Computed values

BaYAg2 [#123] by r²SCAN → average partial charge on barium by Bader partitioning 1.07 e, average partial charge on yttrium by Bader partitioning 1.61 e, average partial charge on silver by Bader partitioning -1.34 e
TiRhAu [#44] by r²SCAN → Ti-3d N(E_F) per eV per Ti atom 0.59, Rh-4d N(E_F) per eV per Rh atom 0.39, Au-5d N(E_F) per eV per Au atom 0.045
FrLaTe4 [#125] by r2SCAN+rVV10 → Te 5p-band center vs. VBM (occupied states) -2.51 eV
BaP3 [#12] by r2SCAN shifted to the HSE06 gap → n(589 nm) at 11° from c 3.30, refractive index along the b axis at 589 nm 3.73, n (λ = 589 nm, E at 13° to a) 3.79
BaPdPtSn2 [#119] by r²SCAN → 5s-projected electron count per Sn site in the occupied bands 1.5, centre of gravity of the occupied Sn 5s states with respect to the Fermi energy -7.53 eV, 5p-projected electron count per Sn site in the occupied bands 2.9, centre of gravity of the occupied Sn 5p states with respect to the Fermi energy -2.87 eV
CsAlH5As3O12 [#9] by r²SCAN → ⟨V_Bader⟩(Cs) 36.5 Å³, ⟨V_Bader⟩(Al) 3.2 Å³, ⟨V_Bader⟩(H) 1.7 Å³, ⟨V_Bader⟩(As) 7.4 Å³, ⟨V_Bader⟩(O) 15.7 Å³
TiRuAs [#46] by r²SCAN → C11 268 GPa, C12 148 GPa, C13 150 GPa, C22 297 GPa, C23 156 GPa, C33 344 GPa
BaSnRuO6 [P-31c] by r²SCAN → EFG V_zz (Ru) -13.3 ×10²¹ V/m², asymmetry parameter of the electric field gradient at Ru 0.09, magnitude of the Ru quadrupole coupling constant 148 MHz, maximum ruthenium nuclear quadrupole resonance (NQR) frequency 44.4 MHz, EFG V_zz (O) 7.32 ×10²¹ V/m², asymmetry parameter of the electric field gradient at O 0.44
LiBe2AsH2 [#11] by r²SCAN → electron DOS effective mass 1.5 m_0, 300 K effective density of conduction-band states N_C 4.7e+19 per cm³, ΔE to next CB 0.24 eV, effective mass (holes) 0.96 m_0, hole DOS mass m_dh 1.2 m_0, valence band effective density of states N_v at 300 K 3.2e+19 per cm³
Y7Hf [#225] by r²SCAN → ħω_p 1.91 eV, Fermi-surface rms average of v_F 1.84 ×10⁵ m/s, resistivity–mean free path product (ρλ) 27.3 ×10⁻¹⁶ Ω m²
HfZrPd2 [#123] by r²SCAN → ε_1 at 633 nm -11, imaginary part of the dielectric constant at a wavelength of 633 nm 9.6
NbCo4Ni [#216] by r²SCAN → μ_0M_s 1.01 T, DOS spin polarization at E_F -53 %